HSEsol run on SnGe2Si9 [P31m] (remark: doubtful: it includes the strain energy of another functional's geometry) finished: enthalpy of mixing ΔH_mix from the P3m1 end members SnSi3 and GeSi3 = -2.476 meV per atom